- ring-C6 adsorbed on Mo(110), ring-C6: a ring of bare carbon atoms: RPBE//rev-vdW-DF2 (remark: the same calculation in rev-vdW-DF2 missed its lab check) formation energy (against CH4(g) and H2(g)) 9.66 eV
- interstitial Ga atom in amorphous hydrogenated silicon carbonitride, a-SiCN:H, containing 39 at.% H, EF = Eg/2 above the VBM: r2SCAN+rVV10 on r2SCAN geometries (remark: not checked against measurements; the glass is a bond-switching model) most stable charge state 1 e
- wurtzite GaN co-doped with Zn (16.7% of cation sites) and Hf (16.7% of cation sites), (0001) layer biaxially strained by +2%, one Ga32Zn8Hf8N48 quasirandom cell, no configurational averaging: r2SCAN+rVV10 (remark: not checked against measurements) lattice constant a 3.324 Å, lattice constant c 5.122 Å
- amorphous InGaZnO4, Ga atom (with a share of the trapped electrons; neighbours O at 1.85, 1.86 and 1.93 Å; nearest metal In at 2.73 Å; 1.71 Å from the defect) at an O vacancy (charge 0; the missing O was bonded to 2 In and 1 Ga; nearest metals In at 1.4 Å, Ga at 1.7 Å, In at 2.2 Å, Ga at 3.7 Å and Ga at 3.7 Å): r2SCAN ΔSCF (remark: not checked against measurements; a learned potential made the glass) core-level Ga 2p binding-energy shift (relative to its element's mean in the defect-free film) -0.03 eV
- gaseous BCl(NMe3)⁺, doublet, cation of: chloro(trimethylamine)boron: ωB97X-D3(BJ) zero-point energy 3.503 eV
- pristine (100) surface of TiN, reaction Hf(NO3)4 → HfN3O9* + NO3* (in which further bonds part too), supercell area 1.16 nm², p_gas = 10 Pa: transition-state theory on rev-vdW-DF2//r2SCAN+rVV10 (remark: this method missed its lab check on sticking probabilities; a lower, reacted state exists; an upper limit; no saddle was found) log10 of the reaction probability per collision (250 °C) 0.0
- silicon–chlorine bond scission in SiCl(OH)2-Cl on reaction with HF2⁻ under aqueous conditions, with 3 extra explicit water molecules and 1 M etchant, via an associative route: ωB97M-V/SMD//B3LYP-D4 (remark: this method missed its lab check) electronic energy of the reactant complex relative to the separated reactants -59.8 kJ/mol, electronic energy of the first transition state relative to the separated reactants (Si-F forms) -34.4 kJ/mol, electronic energy of the intermediate relative to the separated reactants (adduct) -84.6 kJ/mol, electronic energy of the second transition state relative to the separated reactants (Si-Cl breaks) -78.9 kJ/mol, electronic energy of the product complex relative to the separated reactants -152.0 kJ/mol
- bare, unpassivated (110) RuAl, Si atom (bonded to H and 3 N) of intact adsorbed SiH(NMe2)3, surface coverage 1.00 nm⁻²: r2SCAN on r2SCAN+rVV10 geometries (remark: at best metastable, as a reacted form is lower; the hole is probably overscreened in this small cell) Bader charge of Si (with the core hole, counting its charge) 2.51 e, adsorbate's gain of Bader electrons with the core hole (which overstates the charge transfer) 0.52